Calculations on the (100) surface of BaCaPt (P4/nmm) (4.7 Å film) with HSE06 yield a work function Φ of 2.25 eV.
Calculations on a (10-10) film of HfRhAs (about 11 Å thick (on the ordered crystal's own axes), with Cr for the outermost Hf) with r2SCAN yield a magnetic moment per atom of 0.38 μ_B/atom.
Calculations on a neutral v_Al center in Al12 V1 (Im-3) (aluminum-rich, 52 atoms/cell) with SevenNet-l3i5 (machine-learned potential) yield a formation energy E_f of 0.93 eV.
With HSE06, we obtain for a (10-10)-oriented surface of Mo4 Nb1 Ru2 Ti1 (R-3m) (3.8 Å slab) (remark: doubtful: it includes the strain energy of another functional's geometry) a γ_surf of 2.58 J m⁻².